L11 PdPt, [11-20]–[0001] shear strain: +3% / EAM (force field) / elastic strain energy: 2.304 meV/atom / tangential stress: 1.655 GPa
CdI2-type NiO2, (0001)-plane biaxial strain: +1.5% / PBE+D3(BJ) / elastic strain energy: 5.103 meV/atom / mean in-plane normal stress in the tension-positive convention: 5.537 GPa
Sr4Ti3O10 (space group I4/mmm, tetragonal), uniaxial strain ∥ [100]: -1.6% / PET-OMat-S (machine-learned potential) / elastic strain energy: 2.594 meV/atom / uniaxial stress (tension positive): -4.049 GPa
ordered In0.75Ga0.25Se0.5S0.5 (space group P3m1, trigonal), (0001)-plane biaxial strain: +4.5% / PBE+D3(BJ) / elastic strain energy: 24.63 meV/atom / mean in-plane normal stress in the tension-positive convention: 3.092 GPa
4H-SiC, (0001)-plane biaxial strain: +0.75% / DFT-r2SCAN / elastic strain energy: 2.179 meV/atom / mean in-plane normal stress in the tension-positive convention: 4.513 GPa
Sb2Te3 (space group R-3m, rhombohedral), (0001)-plane biaxial strain: -1% / PET-OMat-S+D3(BJ) (machine-learned potential) / elastic strain energy: 0.896 meV/atom / mean in-plane normal stress in the tension-positive convention: -0.486 GPa
ordered Sn0.5Si0.5O2 (space group Cmmm, orthorhombic), +1% (001) biaxial strain, out-of-plane dimension fixed / rigid-ion Morse (force field) / elastic strain energy: 3.739 meV/atom / mean in-plane normal stress in the tension-positive convention: 5.801 GPa
ordered In0.5Ga0.5As0.5Sb0.5 (space group Pmm2, orthorhombic), (001)-plane biaxial strain: +1.5% / DFT-PBEsol (remark: doubtful: the k-mesh, or the interpolation on it, may be too coarse) / elastic strain energy: 2.713 meV/atom
CaAgAs (space group P63/mmc, hexagonal), uniaxial strain ∥ [11-20]: +1% / DFT-r2SCAN / elastic strain energy: 0.709 meV/atom / uniaxial stress (tension positive): 1.008 GPa
Pd3IrPt2Ge3 (space group Pm, monoclinic), (010)-plane biaxial strain: -1.5% / DFT-PBEsol (remark: doubtful) / elastic strain energy: 3.794 meV/atom
rhodochrosite (MnCO3) (space group R-3c, rhombohedral), (0001)-plane biaxial strain: -1% / PET-OMat-S (machine-learned potential) / elastic strain energy: 1.551 meV/atom / mean in-plane normal stress in the tension-positive convention: -2.262 GPa
MoSSe (space group P-6m2, hexagonal), +1.5% (0001) biaxial strain, out-of-plane dimension fixed / PBE+D3(BJ) / elastic strain energy: 5.927 meV/atom / mean in-plane normal stress in the tension-positive convention: 3.605 GPa
stannite-type Cu2ZnSnSe4, (100)-plane biaxial strain: +1% / DFT-PBEsol / elastic strain energy: 0.892 meV/atom / mean in-plane normal stress in the tension-positive convention: 0.669 GPa
Ti3AlN (space group Pm-3m), +0.75% biaxial strain in the (001) plane / MACE-MPA-0 (machine-learned potential) / elastic strain energy: 1.314 meV/atom / mean in-plane normal stress in the tension-positive convention: 1.971 GPa
Hf5N5O2 (space group C2/m, monoclinic), (001)-plane biaxial strain: +1.6% / PET-OMat-S (machine-learned potential) / elastic strain energy: 9.834 meV/atom / mean in-plane normal stress in the tension-positive convention: 8.191 GPa
Cd4Hg4Te7Se (space group P3m1), +0.8% biaxial strain in the (10-10) plane / Stillinger-Weber (force field) / elastic strain energy: 0.948 meV/atom / mean in-plane normal stress in the tension-positive convention: 0.568 GPa